Cs₂YScSe₄ (P3̄m1, #164) / r2SCAN+SOC / r2SCAN gap with the coupling 1.80 eV
FrK₄Br₅ (Immm, #71) / r2SCAN+SOC / r2SCAN gap with the coupling 4.54 eV